Computed values

| Crystal | Space group | Case | Functional | Remark | Result |
|---|---|---|---|---|---|
| hexagonal Rh2Zn4GeSi | P-6m2 | - | SOGGA | - | ΔEf -0.39 eV per atom |
| orthorhombic SrMg | Pmma | - | AM05 | - | electronic density of states near the Fermi level (within about 0.4 eV) 0.892 states/eV per atom |
| orthorhombic Ta6TiVCo4 | Amm2 | - | r2SCAN-L | - | electronic density of states near the Fermi level (within about 0.4 eV) 1.046 states/eV per atom; mixing energy relative to Ta3TiCo2 and Ta3VCo2 in the Fmm2 structure 0.280 meV/atom |
| orthorhombic Al2B4N3P3 | C222 | uniaxial strain ε = +1.5% along [100] | r2SCAN meta-GGA | - | lattice constant a 4.571 Å; b 13.41 Å; unit-cell parameter c 4.029 Å; density ρ 3.123 g/cm^3; mean nearest-neighbour (NN) spacing 1.771 Å; minimum distance from P to its nearest neighbors 2.024 Å |
| B2 MgLa | - | - | HSE06 hybrid DFT | - | electronic density of states near the Fermi level (within about 0.2 eV) 0.776 states/eV per atom; average band velocity magnitude at EF 4.576 10⁵ m/s |
| cubic TiV2Ru | F-43m | at p = 6 GPa | HSE06 hybrid DFT | - | minimum optical phonon frequency ω_min at the Γ point (imaginary modes negative) 222.4 cm-1 |
| tetragonal La2CoGaSb | P4/mmm | - | r2SCAN meta-GGA | - | lattice constant a 5.282 Å; unit-cell parameter c 4.586 Å; density ρ 6.854 g/cm^3; mean nearest-neighbour (NN) spacing 2.673 Å |
| trigonal Ca3Cd2Cu2As4 | P-3m1 | -1.5% isotropic strain within the (11-20) plane | HISS | - | calculated E_gap 1.12 eV |
| cubic BaAlZn2 | Fm-3m | - | DFT (PBEsol) | - | ΔEf -0.05 eV per atom |
| trigonal InAlSb2 | P3m1 | -2.25% isotropic strain within the (0001) plane | evGW0@r2SCAN | - | calculated E_gap 1.14 eV |
| tetragonal NiCu2 | I4/mmm | uniaxial strain ε = -1.6% along [110] | MEAM (force field) | - | V/N 11.5 Å3/atom |
| In5N4P | R3m | -1.5% uniaxial strain along [0001] | r2SCAN meta-GGA | without LO-TO splitting | highest-frequency Γ mode without LO–TO splitting 575 cm-1 |